Simulation summary

a-InGaZnO4 at a low density of 5.24 g/cm³, O atom (bonded to 1 In, 1 Ga and 1 Zn; 3.92 Å from the defect) at interstitial H (charge +1; as a hydroxyl; nearest metals Zn at 2.4 Å, In at 2.5 Å, In at 2.7 Å, In at 2.7 Å and Zn at 3.6 Å) | HSE06 on r²SCAN geometries (remark: such values missed their lab check; a learned potential made the glass) | C_Q (e²qQ/h) of ¹⁷O: 5.02 MHz